First-principles data

formula & space group & functional & calculated bandgap energy [eV] \\
\hline
CsAuZrF6 & C2 & HSE06 & 3.6 \\